Q: What does ωB97M-V//ωB97X-D3(BJ) give for the gas-phase dissociative ionization e⁻ + Sn(vinyl)2 → Sn(vinyl) + C2H3⁺ + 2 e⁻ (remark: not checked against measurements)?
A: The thermodynamic threshold (T = 0 K) is 11.25 eV.

Task: estimate the PBE0-D3(BJ)//ωB97X-D3(BJ) result for the gas-phase dissociative electron attachment e⁻ + GeF2Cl → GeF2 + Cl⁻ (remark: not checked against measurements).
Answer: thermodynamic threshold (T = 0 K) -1.78 eV

Q: What does ωB97M-V//ωB97X-D3(BJ) give for the gas-phase ion-pair formation e⁻ + RuCpMe(CO)2 → RuCpMe(CO)⁻ + CO⁺ + e⁻ (remark: not checked against measurements)?
A: The thermodynamic threshold (T = 0 K) is 14.87 eV.

Task: estimate the r2SCAN-D4//ωB97X-D3(BJ) result for the gas-phase ion-pair formation e⁻ + SiHMeCl → SiMeCl⁺ + H⁻ + e⁻ (remark: not checked against measurements).
Answer: thermodynamic threshold (T = 0 K) 10.27 eV

Task: estimate the r2SCAN-D4//ωB97X-D3(BJ) result for the gas-phase dissociative ionization e⁻ + AlMe(NH3) → Al(NH3) + CH3⁺ + 2 e⁻ (remark: not checked against measurements; a structure keeps a stray imaginary mode).
Answer: thermodynamic threshold (T = 0 K) 12.88 eV

Task: estimate the CCSD(T)//ωB97X-D3(BJ) result for the electron-impact fragmentation of InCl3(OH2) gas into the cation InCl2(OH2)⁺ and the atomic anion Cl⁻ (remark: not checked against measurements).
Answer: thermodynamic threshold (T = 0 K) 7.59 eV

Task: estimate the r2SCAN-D4//ωB97X-D3(BJ) result for dissociative electron attachment to gas-phase TaS producing Ta⁻ and S (remark: not checked against measurements; includes a large, rough spin-orbit shift; a ground state's spin is unsure; an atom's spin-orbit lowering may be too small).
Answer: thermodynamic threshold (T = 0 K) 5.34 eV

Task: estimate the r2SCAN-D4//ωB97X-D3(BJ) result for the reaction Ir(CO)(NO)(g) + e⁻ → Ir(CO)⁺(g) + NO(g) + 2e⁻ (remark: not checked against measurements).
Answer: thermodynamic threshold (T = 0 K) 11.76 eV

Q: What does PBE0-D3(BJ)//ωB97X-D3(BJ) give for the gas-phase dissociative electron attachment e⁻ + SiBr(OMe) → SiBr + OCH3⁻ (remark: not checked against measurements)?
A: The thermodynamic threshold (T = 0 K) is 3.14 eV.

Q: What does ωB97M-V//ωB97X-D3(BJ) give for the gas-phase dissociative ionization e⁻ + AsH2(OEt) → AsH2⁺ + OEt + 2 e⁻ (remark: not checked against measurements; a structure keeps a stray imaginary mode)?
A: The thermodynamic threshold (T = 0 K) is 12.07 eV.

Q: What does CCSD(T)//ωB97X-D3(BJ) give for the gas-phase dissociative ionization e⁻ + SiH2(SMe) → SiH(SMe)⁺ + H + 2 e⁻ (remark: not checked against measurements)?
A: The thermodynamic threshold (T = 0 K) is 10.74 eV.

Task: estimate the PBE0-D3(BJ)//ωB97X-D3(BJ) result for the reaction SiH(SH)(g) + e⁻ → Si(SH)(g) + H⁻(g) (remark: not checked against measurements).
Answer: thermodynamic threshold (T = 0 K) 2.45 eV